First-principles data

Calculations on monoclinic Pt$_{8}$PdCu$_{2}$ (space group C2/m) with EAM (force field) yield a lowest Γ-point phonon frequency excluding acoustic modes (imaginary reported as negative) of 75.53 cm⁻¹. Calculations on tetragonal Au$_{4}$Cu$_{4}$Ge (space group I4/mmm) with DFT-PBEsol yield a lowest Γ-point phonon frequency excluding acoustic modes (imaginary reported as negative) of 10.11 cm⁻¹.